Simulation summary

LDA on r²SCAN+rVV10 geometries predicts that a vacuum-separated HfO2 (011) slab containing 8 cation planes and constructed from the non-centrosymmetric orthorhombic structure (space group Pca2_1) (polarization along c, 1 F⁻ adsorbed on the positive surface and 1 O replaced by F on the negative surface per 37 Å² cell) (remark: not checked against measurements; the bare film is only metastable) has a ΔE per added surface charge pair vs. the bare slab (HF consumed, H2O released, ΔE < 0 is favorable) of -3.895 eV.